First-principles data

single Sn atom on freestanding 1H-MoTe2 monolayer with one Te vacancy in the top Te layer, TS for passing through the sheet / r2SCAN+rVV10 / energy cost of deforming the sheet: 4.05 eV
one Ga atom on a free-standing 1H-TaS2 sheet with an O impurity on one S site of the upper surface, TS for passing through the sheet / rev-vdW-DF2 / energy cost of deforming the sheet: 4.85 eV
single Zr atom on freestanding 1H-MoTe2 monolayer with one Te vacancy in the top Te layer, TS for passing through the sheet / r2SCAN+rVV10 / energy cost of deforming the sheet: 0.97 eV